First-principles data

At the r2SCAN+rVV10 level, a neutral Mg atom on Ga's site in GaN(0001)-(2×2):H with N adatoms (in-plane supercell area 1.05 nm²) (remark: the dopant has lost some of that site's bonds; the polar slab has an unscreened field) shows a Bader charge of the Mg atom (in the top atomic layer (a site that bears an adatom)) of 1.70 e. According to r²SCAN, interstitial Mg in Al7BN8 (Cm) (an ordered alloy) (remark: the guest may have taken a host atom's site; may be far off, from a poor partition) has a Bader charge on Mg for defect charge state q = +1 of 1.70 e and a Bader charge on Mg for defect charge state q = 0 of 1.70 e. At the r²SCAN level, Mg on Hf's site in HfO2 (Pca21) shows a Bader charge on Mg for defect charge state q = 0 of 1.77 e and a Bader charge on Mg for defect charge state q = -2 of 1.78 e. At the r2SCAN+rVV10 level, a top Mg atom (originally bonded to 5 Cl) carrying 1 NH3 on MgCl2(10-14) (1.56 nm² cell) shows a Bader partial charge on the magnesium atom of 1.74 e, a sum of the Bader charges of the ligands of 0.03 e, a Mg atom outward displacement of 0.28 Å, a bond length from the Mg atom to its nearest bonded surface atom of 2.44 Å and a CN of Mg to the surface (remaining bonds, excluding ligands) of 5. According to r²SCAN, the point defect Mg_i in cubic boron monoarsenide (F-43m, no. 216) has a Bader charge on Mg for defect charge state q = +2 of 1.65 e and a Bader charge on Mg for defect charge state q = +1 of 1.65 e. At the r²SCAN level, the point defect Mg_Al in rhombohedral aluminum trifluoride shows a Bader charge on Mg for defect charge state q = -1 of 1.80 e. At the r²SCAN level, the point defect Mg_i in zinc-blende aluminium phosphide (F-43m, no. 216) shows a Bader charge on Mg for defect charge state q = +2 of 1.64 e. At the r2SCAN+rVV10 level, a top Mg atom (originally bonded to 5 O) carrying 1 OiPr (the surface has 1 H on its O atoms) on clean MgO(100) (1.41 nm² slab cell) (remark: a state may be metastable) shows a Bader partial charge on the magnesium atom of 1.76 e, a sum of the Bader charges of the ligands of -0.91 e, a Mg atom outward displacement of 0.28 Å, a bond length from the Mg atom to its nearest bonded surface atom of 2.12 Å and a CN of Mg to the surface (remaining bonds, excluding ligands) of 5. According to r2SCAN+rVV10, interstitial Mg in 2H-WSe2 (P63/mmc) has a Bader charge on Mg for defect charge state q = +2 of 1.67 e, a Bader charge on Mg for defect charge state q = +1 of 1.62 e and a Bader charge on Mg for defect charge state q = 0 of 1.58 e. According to r²SCAN, the point defect Mg_i in cubic scandium(III) oxide has a Bader charge on Mg for defect charge state q = +2 of 1.72 e, a Bader charge on Mg for defect charge state q = +1 of 1.72 e and a Bader charge on Mg for defect charge state q = 0 of 1.72 e. At the r²SCAN level, interstitial Mg in wurtzite BeO (P63mc) (remark: this charge state isn't settled; may be far off, from a poor partition) shows a Bader charge on Mg for defect charge state q = -4 of 1.70 e. At the r²SCAN level, Mg on Sc's site in ScAl7N8 (Cm) (an ordered alloy) shows a Bader charge on Mg for defect charge state q = -1 of 1.69 e. According to r²SCAN, the point defect Mg_i in zinc-blende gallium(III) arsenide has a Bader charge on Mg for defect charge state q = +2 of 1.64 e. According to r2SCAN+rVV10, a top Mg atom (originally bonded to 5 F) carrying 1 I (the surface has 1 F fewer) on MgF2(110) (1.58 nm² cell) has a Bader partial charge on the magnesium atom of 1.79 e, a Mg atom outward displacement of 0.09 Å, a bond length from the Mg atom to its nearest bonded surface atom of 1.98 Å and a CN of Mg to the surface (remaining bonds, excluding ligands) of 5. At the r²SCAN level, interstitial Mg in Si2CN4 (Aea2) (remark: this charge state isn't settled) shows a Bader charge on Mg for defect charge state q = +2 of 1.75 e, a Bader charge on Mg for defect charge state q = +1 of 1.74 e, a Bader charge on Mg for defect charge state q = -1 of 1.72 e, a Bader charge on Mg for defect charge state q = -2 of 1.69 e and a Bader charge on Mg for defect charge state q = -4 of 1.68 e. According to r2SCAN+rVV10, the point defect Mg_i in hexagonal boron nitride (remark: this charge state isn't settled) has a Bader charge on Mg for defect charge state q = -1 of 1.63 e. At the r²SCAN level, the point defect Mg_Y in YAG (yttrium aluminum garnet) (Ia-3d, no. 230) shows a Bader charge on Mg for defect charge state q = +1 of 1.78 e and a Bader charge on Mg for defect charge state q = -1 of 1.78 e. At the r²SCAN level, interstitial Mg in monoclinic ZrO2 (P21/c) (remark: this charge state isn't settled) shows a Bader charge on Mg for defect charge state q = 0 of 1.65 e. According to r2SCAN+rVV10, the point defect Mg_i in alpha-arsenic(III) telluride (remark: the guest may have taken a host atom's site) has a Bader charge on Mg for defect charge state q = 0 of 1.58 e. At the r2SCAN+rVV10 level, the point defect Mg_W in 2H-tungsten disulphide (remark: this charge state isn't settled) shows a Bader charge on Mg for defect charge state q = -1 of 1.69 e and a Bader charge on Mg for defect charge state q = -2 of 1.69 e. According to r2SCAN+rVV10, the point defect Mg_In in In3AlAs4 (P-43m, no. 215) (ordered phase of the alloy) has a Bader charge on Mg for defect charge state q = -1 of 1.59 e.